DFT results

Compound; Symmetry; System; Method; Remark; Result
tetragonal Cd₂SnCuO₄; P4mm; -; LDA+U; -; density of states within about 0.2 eV of the Fermi level 0.167 states/eV per atom
cubic MgLi; Pm3̄m; on the lattice of MgAg; DFT (PBE); -; "density of states within about 0.2 eV of the Fermi level 0.393 states/eV per atom; mean Fermi velocity 9.297 10⁵ m/s"
TaWS4; -; sheet, -1.5% biaxial strain in its plane; DFT (PBEsol); -; density of states within about 0.2 eV of the Fermi level 0.445 states/eV per atom
monoclinic VMoH; Cm; -; DFT (r2SCAN); -; "density of states within about 0.2 eV of the Fermi level 0.351 states/eV per atom; mean Fermi velocity 5.746 10⁵ m/s"
trigonal Ag₂CoAl; P3m1; at 2.5 GPa; SCAN; -; "density of states within about 0.2 eV of the Fermi level 0.456 states/eV per atom; mean Fermi velocity 5.104 10⁵ m/s; spin polarisation near the Fermi level -26.60 %; largest spin moment on one atom 1.528 μB"
tetragonal Sn₂PbSi₅; P4̄2m; -; DFT (PBEsol); -; "density of states within about 0.2 eV of the Fermi level 0.024 states/eV per atom; Poisson's ratio (Hill average) 0.250; longitudinal speed of sound in a polycrystal 4.927 km/s; transverse speed of sound in a polycrystal 2.845 km/s; elastic Debye temperature 319.4 K"
rhombohedral TiRuCN; R3m; -; DFT (LDA); -; "density of states within about 0.2 eV of the Fermi level 0.638 states/eV per atom; mean Fermi velocity 2.542 10⁵ m/s"
Ge2Sn; P-3m1; -; LDA (VWN); -; density of states within about 0.2 eV of the Fermi level 0.067 states/eV per atom
TaMo2W4Al; P4/mmm; -; DFT (PBE); -; density of states within about 0.2 eV of the Fermi level 0.770 states/eV per atom
trigonal Hf₃Se₄Te₂; P3̄m1; -; DFT (LDA); -; density of states within about 0.2 eV of the Fermi level 0.193 states/eV per atom
monoclinic In₂Sb₂SeTe₅; Pm; -; r2SCAN+D3(BJ); doubtful; density of states within about 0.2 eV of the Fermi level 0.074 states/eV per atom
NbWO4; Cmmm; +1.2% biaxial strain in the (001) plane; DFT (LDA); -; density of states within about 0.2 eV of the Fermi level 0.487 states/eV per atom